DFT results

- InAl2AsSb2 [P3m1, No. 156], (11-20) facet, 6.6 Å thin film: DFT (LDA) ionization potential 5.04 eV